DFT results

* (001) Ni3Al4 surface (C2/m, monoclinic), 18.6 Å thick film: RPBE mean density of states in a window of roughly ±0.2 eV centred on EF 0.400 states/eV per atom
* (10-10) Hf2CH surface (R-3m, rhombohedral), 4.7 Å thick film: DFT-LDA mean density of states in a window of roughly ±0.2 eV centred on EF 0.650 states/eV per atom